| crystal | symmetry | functional | result |
|---|---|---|---|
| monoclinic Ni2Sc2Ge | C2/c, No. 15 | r2SCAN | surface energy of the lowest termination of the easiest face 1.48 J/m²; work function of the lowest termination of the easiest face 3.88 eV |
| hexagonal Sc5Sb3S | P63/mcm, No. 193 | r2SCAN+rVV10 | surface energy of the lowest termination of the easiest face 1.05 J/m² |
| cubic InY3C | Pm-3m, No. 221 | r2SCAN+rVV10 | surface energy of the lowest termination of the easiest face 1.15 J/m²; work function of the lowest termination of the easiest face 3.15 eV |
| monoclinic Pt3Mg5 | C2/m, No. 12 | r2SCAN | surface energy of the lowest termination of the easiest face 0.77 J/m²; work function of the lowest termination of the easiest face 3.33 eV |
| rhombohedral Al3NiHf2 | R-3m, No. 166 | r2SCAN | surface energy of the lowest termination of the easiest face 1.60 J/m²; work function of the lowest termination of the easiest face 4.33 eV |
| orthorhombic GaY3C3 | Pmma, No. 51 | r2SCAN+rVV10 | surface energy of the lowest termination of the easiest face 1.22 J/m²; work function of the lowest termination of the easiest face 3.40 eV |
| orthorhombic GaNb3C | Cmcm, No. 63 | r2SCAN | surface energy of the lowest termination of the easiest face 2.18 J/m²; work function of the lowest termination of the easiest face 4.39 eV |
| Mn7InN2 | P4/mmm | r2SCAN | surface energy of the lowest termination of the easiest face 1.10 J/m² |
| Sc6Se5S | C2/m | r2SCAN | surface energy of the lowest termination of the easiest face 0.59 J/m² |
| rhombohedral Ti4CN3 | R-3m, No. 166 | r2SCAN | surface energy of the lowest termination of the easiest face 1.57 J/m²; work function of the lowest termination of the easiest face 3.04 eV |
| orthorhombic Rh4Sc3Si4 | Immm, No. 71 | r2SCAN | surface energy of the lowest termination of the easiest face 1.57 J/m²; work function of the lowest termination of the easiest face 4.27 eV |
| PaScTc2 | Fm-3m | r2SCAN | surface energy of the lowest termination of the easiest face 1.43 J/m²; work function of the lowest termination of the easiest face 3.56 eV |
| MnGaAl2 | I4/mmm | r2SCAN | surface energy of the lowest termination of the easiest face 0.86 J/m² |
| Mg3Rh3Bi | R-3m | r2SCAN | surface energy of the lowest termination of the easiest face 0.52 J/m²; work function of the lowest termination of the easiest face 3.67 eV |
| orthorhombic MoZrN2 | Pnma, No. 62 | r2SCAN | surface energy of the lowest termination of the easiest face 1.80 J/m²; work function of the lowest termination of the easiest face 2.84 eV |
| orthorhombic Fe3Mn13 | Amm2, No. 38 | r2SCAN | surface energy of the lowest termination of the easiest face 1.60 J/m²; work function of the lowest termination of the easiest face 3.76 eV |